DFT results

r2SCAN meta-GGA predicts that Ni on In's site in wurtzite InN (P63mc) has a nearest-neighbour Ni–N distance, charge state +3 of 1.66 angstrom, an off-center displacement of Ni (charge state +3) of 0.57 angstrom, a nearest-neighbour Ni–N distance, charge state 0 of 1.96 angstrom and an off-center displacement of Ni (charge state 0) of 0.01 angstrom.
r2SCAN meta-GGA gives the point defect Ni_Al in ordered In0.125Al0.875N (Cm) (ordered-alloy cell, site 2a, N coordination number 4, mean interatomic distance to these N atoms 1.91 Å) a nearest-neighbour Ni–N distance, charge state -1 of 2.01 angstrom, an off-center displacement of Ni (charge state -1) of 0.03 angstrom, a nearest-neighbour Ni–N distance, charge state -2 of 1.99 angstrom and an off-center displacement of Ni (charge state -2) of 0.37 angstrom.
DD-RSH-CAM gives Ni on B's site in h-BN (P63/mmc) a nearest-neighbour Ni–N distance, charge state -1 of 1.85 angstrom, an off-center displacement of Ni (charge state -1) of 1.02 angstrom, a nearest-neighbour Ni–N distance, charge state -2 of 1.91 angstrom and an off-center displacement of Ni (charge state -2) of 1.09 angstrom.
DD-RSH-CAM predicts that the point defect Ni_Al in yttrium aluminum nitride YAl3N4 (Cm) (ordered-alloy cell, site 2a, N coordination number 4, mean interatomic distance to these N atoms 1.96 Å) has a nearest-neighbour Ni–N distance, charge state +5 of 1.98 angstrom, an off-center displacement of Ni (charge state +5) of 1.44 angstrom, a nearest-neighbour Ni–N distance, charge state +4 of 1.97 angstrom, an off-center displacement of Ni (charge state +4) of 1.23 angstrom, a nearest-neighbour Ni–N distance, charge state -1 of 2.06 angstrom and an off-center displacement of Ni (charge state -1) of 0.30 angstrom.
HSE06 hybrid DFT gives the point defect Ni_Al in ordered Sc0.125Al0.875N (Cm) (ordered-alloy cell, site 2a, N coordination number 4, mean interatomic distance to these N atoms 1.91 Å) a nearest-neighbour Ni–N distance, charge state +3 of 1.73 angstrom, an off-center displacement of Ni (charge state +3) of 0.73 angstrom, a nearest-neighbour Ni–N distance, charge state +1 of 1.87 angstrom, an off-center displacement of Ni (charge state +1) of 0.10 angstrom, a nearest-neighbour Ni–N distance, charge state 0 of 1.90 angstrom and an off-center displacement of Ni (charge state 0) of 0.01 angstrom.